First-principles data

compound	system	theory	remark	d(Ge–Si) in the product (shorter of the two new bonds) [Å]	R_Ge–Si (product, longer of two bonds formed) [Å]
2×1 reconstruction of the clean Si(001) surface	reaction GeH2(g) → GeH2* (addition to dangling bonds; the Ge atom bridges the two sites) at neighbouring atoms of two dimers in one row (bare Si and bare Si), 2.36 nm² simulation cell	r2SCAN+rVV10	a state with two lone dangling bonds may have a lower, spin-polarized form	2.46	2.47